Computed values

Within r2SCAN+rVV10, C$_8$H$_6$O$_3$W in P2$_1$/c, #14 is found to have a cohesive energy E$_c$ including the spin-orbit interaction of 5.37 eV per atom.
Within r2SCAN + spin-orbit coupling, SrSbAsO6 in P312 is found to have a r2SCAN band gap with spin-orbit coupling of 3.91 eV.
AuGa$_3$Mg$_3$Pt$_2$ in P-62m, #189 was studied in DFT-r2SCAN, where its closest Pt–Ga contact distance equals 2.58 Å, its closest Au–Ga contact distance equals 2.69 Å and its closest Mg–Au contact distance equals 2.80 Å.
AuBa$_2$Ga$_3$Pt$_4$ in P-4m2, #115 was studied in DFT-r2SCAN, where its C11 equals 129 GPa, its C12 equals 68.5 GPa, its C13 equals 91.1 GPa, its C33 equals 140 GPa, its C44 equals 22.7 GPa and its C66 equals 4.1 GPa.